First-principles data

Crystal & Symmetry & Case & Functional & Vacuum work function [eV] \\
\hline
MnCo5Ga4 & R-3m & (10-11) surface & r2SCAN meta-GGA & 4.53 \\
(101) Sn$_{2}$MoTh surface & Pnma & - & r2SCAN+rVV10 & 3.83 \\
(041) TiTe$_{5}$ surface & Cmcm & - & r2SCAN+D4 & 4.63 \\
(332) Ta$_{2}$B surface & I4/mcm & - & r2SCAN meta-GGA & 4.38 \\
(010) GaSc$_{2}$As surface & Cmcm & - & r2SCAN+rVV10 & 4.12 \\
(5-3-22) InCd$_{6}$Li$_{12}$ surface & R-3 & - & r2SCAN meta-GGA & 3.32 \\
Ti3Tc2Pd & P-3m1 & (01-12) surface & r2SCAN meta-GGA & 4.53 \\
Zr3Cu4Si4 & Immm & (011) surface & r2SCAN meta-GGA & 3.71 \\